Computed values

Task: estimate the PET-MAD, by classical dynamics at 300 K result for YPtP in P-6m2 (temperature: 1600).
Answer: linear CTE at room temperature (MD, universal potential) 12.2 10⁻⁶/K

Q: What does PET-MAD, by classical dynamics at 300 K give for ZrNbSi in I4/mmm (temperature: 1600)?
A: The linear CTE at room temperature (MD, universal potential) is 6.8 10⁻⁶/K.

Q: What does PET-MAD, by classical dynamics at 300 K give for CrB-type NbB in Cmcm (temperature: 1200)?
A: The linear CTE at room temperature (MD, universal potential) is 6.5 10⁻⁶/K.

Q: What does PET-MAD, by classical dynamics at 300 K give for Li2SeCl6 in P1 (temperature: 400)?
A: The linear CTE at room temperature (MD, universal potential) is 59.2 10⁻⁶/K.

Q: What does PET-MAD, by classical dynamics at 300 K give for sodium lanthanum sulfide in Fd-3m (temperature: 1200)?
A: The linear CTE at room temperature (MD, universal potential) is 19.5 10⁻⁶/K.